Calculated properties

At the r2SCAN level, orthorhombic Sr2Ag3AlSn4 (C222) shows a mean density of states in a window of roughly ±0.4 eV centred on EF of 0.240 states/eV per atom. At the GAM level, an Al-for-Mg substitution in cubic Ca4MgAu (F-43m) (1 in every 4 substituted) shows a mean density of states in a window of roughly ±0.4 eV centred on EF of 0.856 states/eV per atom. According to PBEsol, a vanadium-for-Ta substitution in hexagonal Ta2Ni3Zn (P6_3/mmc) (1 in every 12 substituted) has a mean density of states in a window of roughly ±0.4 eV centred on EF of 1.060 states/eV per atom, a spin polarization around the Fermi energy of 0.62 %, a total spin magnetic moment of the cell of 1.554 Bohr magnetons and a max. atomic spin moment ms of 1.354 Bohr magnetons. According to PBEsol, an Ag-for-Pt substitution (site 4 of 4) in tetragonal Ti2Pt9Zn (P4/mmm) (1 in every 18 substituted) has a mean density of states in a window of roughly ±0.4 eV centred on EF of 0.445 states/eV per atom.